Computed values

At the RPBE//rev-vdW-DF2 level, the reaction 13/2 [Al(N(CH3)2)3]2(g) + 12 Ti(CH3)Cl3(g) → Ti3Al(s) + 12 Al(N(CH3)2)2(CH3)(g) + 9 TiCl4(g) + 15 CH3NCH2(g) + 15/2 H2(g) (remark: this method missed its lab check, putting depositions too far uphill) shows an electronic reaction energy ΔE_r of 21.17 eV, a Gibbs reaction energy at 200 °C, all gases at 1 bar each of -1.41 eV, a Gibbs reaction energy at 300 °C, all gases at 1 bar each of -5.51 eV and a Gibbs reaction energy at 400 °C, all gases at 1 bar each of -9.59 eV.
According to optB88-vdW//rev-vdW-DF2, the reaction Rh(MeCp)(chd)(g) + 6 NH3(g) → Rh(s) + C6H6(g) + 6 HCN(g) + 21/2 H2(g) (chd: 1,3-cyclohexadiene) (remark: this method missed its lab check, putting depositions too far uphill) has an electronic reaction energy ΔE_r of 11.76 eV, a Gibbs reaction energy at 200 °C, all gases at 1 bar each of 2.61 eV, a Gibbs reaction energy at 300 °C, all gases at 1 bar each of 1.20 eV and a Gibbs reaction energy at 400 °C, all gases at 1 bar each of -0.23 eV.
At the rev-vdW-DF2 level, the reaction Pt(acac)2(g) + 19/2 O2(g) → Pt(s) + 6 CO2(g) + 4 CO(g) + 7 H2O(g) (acac: acetylacetonate) (remark: this method missed its lab check, putting depositions too far uphill) shows an electronic reaction energy ΔE_r of -35.43 eV, a Gibbs reaction energy at 200 °C, all gases at 1 bar each of -40.14 eV, a Gibbs reaction energy at 300 °C, all gases at 1 bar each of -41.09 eV and a Gibbs reaction energy at 400 °C, all gases at 1 bar each of -42.03 eV.
According to rev-vdW-DF2, the reaction 5 Mo((CH3)3CN)2(N(CH3)2)2(g) + 3 SiH3CH3(g) → Mo5Si3(s) + 10 CH3C(CH2)CH3(g) + 3 CH3NCH2(g) + 17 HCN(g) + 28 H2(g) (remark: this method missed its lab check, putting depositions too far uphill) has an electronic reaction energy ΔE_r of 39.85 eV, a Gibbs reaction energy at 200 °C, all gases at 1 bar each of -0.79 eV, a Gibbs reaction energy at 300 °C, all gases at 1 bar each of -7.78 eV and a Gibbs reaction energy at 400 °C, all gases at 1 bar each of -14.83 eV.
According to RPBE//rev-vdW-DF2, the reaction Ni(CH2CHCH2)Cp(g) + 4 SiH2I2(g) → NiSi2(s) + CpH(g) + 2 SiI4(g) + 3/2 C2H2(g) + 9/2 H2(g) (remark: this method missed its lab check, putting depositions too far uphill) has an electronic reaction energy ΔE_r of 1.98 eV, a Gibbs reaction energy at 200 °C, all gases at 1 bar each of -0.41 eV, a Gibbs reaction energy at 300 °C, all gases at 1 bar each of -0.83 eV and a Gibbs reaction energy at 400 °C, all gases at 1 bar each of -1.26 eV.
According to r²SCAN+rVV10//rev-vdW-DF2, the reaction TiCpCl3(g) + 1/2 Si2Cl6(g) + 7/2 H2(g) → TiSi(s) + CpH(g) + 6 HCl(g) (remark: this method missed its lab check, putting depositions too far uphill) has an electronic reaction energy ΔE_r of 5.82 eV, a Gibbs reaction energy at 200 °C, all gases at 1 bar each of 4.37 eV, a Gibbs reaction energy at 300 °C, all gases at 1 bar each of 4.06 eV and a Gibbs reaction energy at 400 °C, all gases at 1 bar each of 3.77 eV.
At the rev-vdW-DF2 level, the reaction 21/2 ScSi(s) + Sc(Me-amd)Cp2(g) → 19/2 ScH2(s) + 2 ScN(s) + 21/2 SiC(s) + 7/2 C(s) (Me-amd: N,N'-dimethylacetamidinate) (remark: this method missed its lab check, putting depositions too far uphill) shows an electronic reaction energy ΔE_r of -13.52 eV, a Gibbs reaction energy at 200 °C, all gases at 1 bar each of -12.64 eV, a Gibbs reaction energy at 300 °C, all gases at 1 bar each of -12.07 eV and a Gibbs reaction energy at 400 °C, all gases at 1 bar each of -11.49 eV.
At the RPBE//rev-vdW-DF2 level, the reaction 6 HfN(s) + N2H4(g) → 2 Hf3N4(s) + 2 H2(g) (remark: not checked against measurements) shows an electronic reaction energy ΔE_r of -1.13 eV, a Gibbs reaction energy at 200 °C, all gases at 1 bar each of -1.86 eV, a Gibbs reaction energy at 300 °C, all gases at 1 bar each of -1.92 eV and a Gibbs reaction energy at 400 °C, all gases at 1 bar each of -1.98 eV.